melt-quenched amorphous InGaZnO$_{4}$ (quench rate 270 K/ps), 10 O atoms (those within 4 Å of the defect) at an O vacancy holding one H (charge -1; as H on metal; the missing O was bonded to 2 In and 1 Ga; nearest metals Ga at 1.6 Å, In at 2.1 Å, In at 2.7 Å, Ga at 3.5 Å and Ga at 3.6 Å) by r2SCAN meta-GGA (remark: not checked against measurements; a learned potential made the glass; it may ionize in a larger cell; metals trap two of the electrons, and in HSE06 such forms are almost never as stable as charge +1; without the cell's charged background, about 0.2 eV higher per unit of positive charge) -> mean initial-state ΔE$_{B}$(O 1s) relative to the same atoms with no defect -0.14 eV